SnSe₂ in R3̄m | HSE06+D3 | magnetization M: 0.00 μ_B/atom
ZrNF in R3̄m | r²SCAN+rVV10 | magnetization M: 0.00 μ_B/atom
Pd₇Mo₅Mg₈ in P4/mmm | PBEsol | magnetization M: 0.00 μ_B/atom
Ba3TlN in Pnma | r2SCAN | magnetization M: 0.00 μ_B/atom
CaK₂I₂F₂ in I4/mmm | optB86b-vdW | magnetization M: 0.00 μ_B/atom
Zr₃RbC₂O₂ in R3̄m | PBEsol | magnetization M: 0.00 μ_B/atom
KAgCO3 in P-6 | HSE06+D3 | magnetization M: 0.00 μ_B/atom
ScLaO₃ in Imma | r2SCAN | magnetization M: 0.00 μ_B/atom
In₂PtI₆ in R3̄ | r²SCAN+rVV10 | magnetization M: 0.00 μ_B/atom
AuZnAgI₄ in I4̄ | r2SCAN | magnetization M: 0.00 μ_B/atom
InYCs₂Cl₆ in Fm3̄m | r²SCAN+rVV10 | magnetization M: 0.00 μ_B/atom
massicot (PbO) | r2SCAN | magnetization M: 0.00 μ_B/atom